{"compound": "Sn2Si2Ge3", "space_group": "P1", "system": "neutral Ge-site vacancy (site 5 of 6), 42-atom cell", "method": "GGA-PBEsol", "maximum displacement of a host atom from its unrelaxed position [angstrom]": 1.993}